First-principles data

At the r2SCAN level, ZrSiSe [P4/nmm] shows a bulk modulus of 77 GPa. Measurements on ZrSiSe (P4/nmm) find a bulk modulus of 80 GPa (tetragonal P4/nmm, 298 K, Birch-Murnaghan fit, B0' = 16, high-pressure synchrotron XRD). At the SevenNet-l3i5 (machine-learned potential) level, AlInN₂ [Pmn2₁] shows a lowest optical phonon frequency at Γ (imaginary shown as negative) of 103.3 cm⁻¹. At the MACE-MPA-0+D3(BJ) (machine-learned potential) level, Ba2SnTi3O9 [P4/mmm] shows a mean atomic volume of 13 Å^3/atom. According to PBE+D3(BJ), WMoSe4 [Pmma] (-1% biaxial strain in the (100) plane) has an a-axis length of 12.79 Å, a cell length b of 3.244 Å, a cell parameter along the c axis of 5.620 Å, a volumetric mass density of 8.481 g/cm^3, an average nearest-neighbor distance of 2.523 Å and a minimum first-shell distance around W of 2.522 Å.